DFT results

crystal	system	method	remark	result
Ir on Zr's site in amorphous ZrB2	mean over sites	DFT-r2SCAN	not checked against measurements; a learned potential made the glass; some hops don't start from their lowest state; some hops differ from the host atom's; sites were chosen for an easy hop of the host's atom	binding energy with an adjacent zirconium vacancy, positive when binding is favorable 0.19 eV; activation energy offset from zirconium self-diffusion by vacancy hopping (migration energy difference minus vacancy binding energy) -0.15 eV
Ir atom occupying an Zr site in amorphous Ni$_{50}$Zr$_{50}$	mean over sites	DFT-r2SCAN	not checked against measurements; a learned potential made the glass; some hops differ from the host atom's; only 1 site gave a value; sites were chosen for an easy hop of the host's atom	binding energy with an adjacent zirconium vacancy, positive when binding is favorable -0.23 eV